Q: What does RPBE//rev-vdW-DF2 give for the reaction Ru(dmbd)* → Ru* + dmbd* on Al/Ru-terminated RuAl(110) (dmbd: 2,3-dimethylbutadiene) (remark: this method puts whole depositions too far uphill)?
A: The ΔE_rxn (species adsorbed separately) is 0.61 eV.

Q: What does r2SCAN+rVV10//rev-vdW-DF2 give for RhCl(PF3)2(ads) → RhCl(PF3)(ads) + PF3(ads) on Rh(211) (remark: this method puts whole depositions too far uphill; a bond is so stretched that an adsorbate may be little more than its pieces; the slab's lower magnetic state isn't used)?
A: The ΔE_rxn (species adsorbed separately) is -0.50 eV.

Q: What does optB88-vdW//rev-vdW-DF2 give for the reaction Ir(MeCp)(cod)* → Ir(cyclo[CCH2CH2CHCHCH2CH2CH])(MeCp)* + H* on Ir(111) precovered with 3.7 N per nm² (1.61 nm² cell, cod: 1,5-cyclooctadiene) (remark: this method puts whole depositions too far uphill; an adsorbate's ring lies on the surface, and has nearly left its metal)?
A: The ΔE_rxn (species adsorbed separately) is -1.69 eV.

Task: estimate the rev-vdW-DF2 result for the reaction Al(C2H5)2(acac)* → Al(C2H5)(acac)* + C2H5* on Al/Cu-terminated θ-CuAl2(101) (acac: acetylacetonate) (remark: this method puts whole depositions too far uphill).
Answer: ΔE_rxn (species adsorbed separately) -0.53 eV

Q: What does RPBE//rev-vdW-DF2 give for the H2O* → OH* + H* step on the (10-15) facet of Ru precovered with 1.2 DMBD per nm² (1.69 nm² cell, dmbd: 2,3-dimethylbutadiene) (remark: not checked against measurements)?
A: The ΔE_rxn (species adsorbed separately) is -0.91 eV.

Q: What does RPBE//r2SCAN+rVV10 give for the reaction CH3* + H* → CH4(g) (recombinative desorption) at two neighbouring rebonded atoms at a step's foot (Ge-CH3 and Ge-H) on otherwise clean silicon (001) surface with (2×1) terraces separated by rebonded SB steps (4.73 nm² slab cell) (remark: not checked against measurements; a structure isn't fully relaxed; its electronic state is in doubt; other bonds change too; the steps were kept buckled, though a level form with spins is lower in some methods)?
A: The energy of reaction to the separated products is 0.45 eV and the desorption energy of the volatile product is -0.27 eV.